| compound | functional | remark | reaction enthalpy at 298 K [kJ/mol] |
|---|---|---|---|
| the gas-phase oxidative addition IrCl(CO)2 + H2O → IrH(OH)Cl(CO)2 | PW6B95-D3(BJ)//ωB97X-D3(BJ) | the same calculation in ωB97M-V missed its lab check on transition metals' reaction enthalpies | -29.4 |